First-principles data

formula, symmetry, system, theory, remark, Cd 3d BE shift referenced to the cadmium-on-indium defect with charge -1 [eV], initial-state Cd 3d binding-energy shift with respect to the Cd_In defect with charge -1 [eV], final-state component of the Cd 3d CLS (vs. Cd_In with q = -1) [eV]
zinc-blende indium phosphide, "F4̄3m, cubic", "Cd-O pair (Cd_In–O_P), charge 0, atom: Cd with 3 P at 2.54 Å and 1 O at 2.69 Å, part of the defect", r2SCAN ΔSCF, "such values missed their lab check, which had only other elements; HSE06 may give another structure; one k-point can split like atoms by about 0.3 eV", 0.74, 0.56, 0.18